When Mg6Ga5Sn intermetallic (space group Immm, No. 71) is calculated with r²SCAN, the permittivity at 633 nm (ε1) is -6.5 and the permittivity at 633 nm (ε2) is 20.
We ran r²SCAN on Ni2PtAl3 intermetallic (space group P4/mmm, No. 123) and found that its wavelength (dip in reflectance) is 610 nm and its reflectance (dip in reflectance) is 36 %.
We ran r²SCAN on Ti2Mo2C3 (space group C2/m) and found that its states at the Fermi level is 0.45 per eV per atom.
We ran r²SCAN on europium rhodium boride (Eu2Rh5B4) (space group Fmmm, No. 69) and found that its unscreened plasma energy of free electrons is 2.53 eV, its least unscreened plasma energy over polarisations is 2.36 eV, its lowest plasmon is 13.24 eV, its plasmonic quality −ε1/ε2 at 633 nm is 0.00, its sunlight absorbed by an opaque piece is 47 % and its daylight through a 10 nm film is 25 %.